Calculated properties

Formula	Case	Method	Remark	Result
BaTiO3/La0.5Bi0.5ScO3 heterostructure on a (001) La0.5Bi0.5ScO3 substrate	-	a dielectric-dependent hybrid + spin-orbit coupling	-	hole barrier from the first layer into the second -0.598 eV; calculated first layer's gap 3.119 eV; calculated second layer's gap 3.841 eV
ZnO/MgZnO (25% Mg) heterostructure on a (10−10) GaN substrate	-	HSE06 + spin-orbit coupling	this method failed a lab check: barrier for holes	hole barrier from the first layer into the second 0.234 eV
film of V3Rh on O-terminated diamond(001)	-	r²SCAN with HSE06 band edges	this method failed its lab check	electron barrier 2.99 eV; hole barrier 2.31 eV
F-43m InP(110) on Pm-3m KTaO3(110)	-	r²SCAN+rVV10	-	work of separation 0.93 J/m²; shortest distance across 2.25 Å; interface dipole 1.25 eV
In0.625Ga0.375As0.3125Sb0.6875/In0.125Al0.875As0.125Sb0.875 on InAs(001)	-	HSE06 + spin-orbit coupling	-	electron barrier from the first layer into the second 0.859 eV; hole barrier from the first layer into the second 0.359 eV; calculated first layer's gap 0.191 eV; calculated second layer's gap 1.408 eV
amorphous HfO2–largely disordered Y3Ta interface, with 4.5 O/nm² at the interface	-	r²SCAN with HSE06 band edges	a learned potential made the glass; doubtful	hole barrier 4.557 eV
Pd(001) on WO3(010) (monoclinic tungsten trioxide structure)	-	r²SCAN+rVV10	-	spacing 1.61 Å
oxygen interstitial at the PtSi(110)/Si0.5Ge0.5(111) interface	0.63×10¹⁴/cm²	r²SCAN	another sort of site lies lower; an idealized interface; this method failed its lab check	segregation energy (from the interior of Si0.5Ge0.5) -0.94 eV; segregation energy (from the interior of PtSi) -3.16 eV